## MgBe₂Se₃ (Cmc2₁, orthorhombic), temperature: 300, grain: 20
Boltzmann equation in r2SCAN results
orientation-averaged phonon thermal conductivity at 300 K from r²SCAN Boltzmann transport calculations: 20.29 W/m·K
lattice thermal conductivity along the least conductive direction at 300 K (BTE, r2SCAN): 18.12 W/m·K
max-to-min anisotropy ratio of the phonon thermal conductivity at 300 K from r²SCAN BTE calculations: 1.20
average frequency-normalised phonon linewidth at 300 K (Boltzmann transport, r2SCAN): 0.60 %
wave-like tunneling fraction of the lattice thermal conductivity at 300 K from the Boltzmann transport equation with r2SCAN: 0.67 %
mean phonon thermal conductivity κph at 300 K and 20 nm grain size calculated with the r2SCAN functional: 4.15 W/m·K

## Nb₆GaC₄ (Cmcm, orthorhombic)
DFT-r2SCAN results
mass per unit volume: 7.85 g/cm^3
energy above the lowest-energy combination of other phases: 19 meV per atom
cohesive energy: 7.18 eV atom⁻¹
N(EF): 0.35 per eV per atom

## Dy3Se2 (R-3m)
r2SCAN+rVV10 results
remark: 4f moments left out
maximum atomic magnetic moment μ_max: 0.16 μB
magnetization: 0.09 T
absolute DOS spin polarization at EF: 40 %

## B32 sodium thallide
DFT-r2SCAN results
ΔHf: -0.17 eV atom⁻¹
experiment: formation enthalpy -37.6 kJ/mol (B32)

## Hf₄C₃O (Cmmm, orthorhombic)
Meep, on r2SCAN results
ER of the wire-grid polarizer (WGP) at 365 nm: 18.8 dB
WGP transmission T (λ = 365 nm): 67 %

## Ag₂AsS₂ (Pc, monoclinic), (010) surface
r2SCAN+rVV10 results
valence band maximum below the vacuum level: 5.44 eV

## Cu₂CdSiS₄ (I-42m, tetragonal)
DFT-r2SCAN results
ΔHf: -0.65 eV atom⁻¹

## alpha-strontium germanate
a photodiode's simulation (drift-diffusion, with HSE06's gap and AMSET on r2SCAN's bands) results
bandwidth × quantum efficiency: 0.00 GHz
quantum efficiency at a wavelength of 266 nm: 0.00 %